Calculated properties

At the HSE06 on r2SCAN geometries level, a Zn atom (bonded to 4 O; 2.89 Å from the defect) at interstitial H (charge -1; as H on metal; nearest metals In at 2.0 Å, In at 2.0 Å, Zn at 2.4 Å, Zn at 2.9 Å and In at 3.1 Å) in low-density a-InGaZnO4 (ρ = 5.53 g/cm³) (remark: such values missed their lab check; a learned potential made the glass; usually not the lowest form at this charge) shows a C_Q(⁶⁷Zn) of -14.1 MHz.